First-principles data

| Crystal | Space group | Functional | Remark | Formation energy [eV per atom] | expt. |
|---|---|---|---|---|---|
| Al3 Ge4 Mo4 Si1 | Imm2 | PET-MAD-S 1.6 (machine-learned potential) | - | -0.2 | - |
| Ge1 Sc2 Te1 | P6₃/mmc | DFT-r2SCAN | - | -1.2 | - |
| Si8 Ti7 V1 | Pmmm | PET-OMat-S (machine-learned potential) | - | -0.5 | - |
| chi-WCo₃ | - | DFT (LDA) | doubtful: it includes the strain energy of another functional's geometry | -0.1 | - |
| Ag1 Al1 Cd2 Se4 | I-42m | PET-MAD-S 1.6 (machine-learned potential) | - | -0.8 | - |
| In1 La3 Ru1 | P6₃/mmc | DFT-r2SCAN | - | -0.5 | - |
| Ac2 As1 Li6 P3 | Cm | DFT-HSE06 | - | -1.1 | - |
| Ag6 Nb2 Ta1 | R-3m | DFT (LDA) | doubtful: it includes the strain energy of another functional's geometry | 0.2 | - |
| Ca2 Y1 Zn3 | P4/mmm | PET-OMAD-S (machine-learned potential) | - | -0.3 | - |
| Au4 Hf1 V1 | P4/mmm | DFT-r2SCAN | - | -0.4 | - |
| Al3 Pt1 Sn2 Sr3 | P-62m | r2SCAN-L | - | -0.6 | - |
| Be1 Hg3 Te4 | Amm2 | DFT-r2SCAN | - | -0.2 | - |
| As1 Cs1 Zn1 | P-6m2 | DFT-r2SCAN | - | -0.6 | - |
| Cd1 S2 Zn1 | P-4m2 | DFT (LDA) | doubtful: it includes the strain energy of another functional's geometry | -0.8 | - |
| As1 Fe2 Pt2 Sb3 Zr4 | C2 | MACE-MPA-0 (machine-learned potential) | - | -0.7 | - |
| Sc4Pd2AgIn | R-3m | N12 | doubtful: it includes the strain energy of another functional's geometry | -0.5 | - |
| O1 Sr1 | P4₂/mnm | DFT-PBEsol | doubtful: two programs disagree under PBEsol | -2.7 | O1 Sr1 (NaCl type, Fm-3m): formation enthalpy = -592 kJ/mol, or -3.068 eV/atom (298 K) |
| PdPtGe2S8 | C2/m | r2SCAN+D3(BJ) | - | -0.4 | - |
| C1 Ge1 Nb3 | Cmcm | DFT-PBEsol | - | -0.6 | - |
| Ag1 Ge3 Hg2 Yb3 | Amm2 | DFT-r2SCAN | - | -0.6 | - |
| Cu1 S3 Sc5 Se5 | Cm | mBEEF | doubtful: it includes the strain energy of another functional's geometry | -1.7 | - |
| Mg3 Rh2 Zn4 | C2/m | r2SCAN+SOC | doubtful: it includes the strain energy of another functional's geometry | -0.3 | - |
| Al3 Co2 | R-3m | DFT (LDA) | doubtful: it includes the strain energy of another functional's geometry | -0.2 | - |
| Au1 Cu3 Pd2 | P4/mmm | PET-OMAD-S (machine-learned potential) | - | -0.1 | - |